[ωB97X-D3(BJ)] reactant complex of the gas-phase abstraction Mo(PhEt)2 + H → Mo(cyclo[C(CH2CH2)CHCHCHCHCH])(PhEt) + H2, doublet; PhEt: ethylbenzene: C-H distance (bond that the reaction breaks) = 1.10 Å, C-H Mayer bond order (bond that the reaction breaks) = 0.97, H-H distance (bond that the reaction forms) = 5.99 Å, H-H Mayer bond order (bond that the reaction forms) = 0.00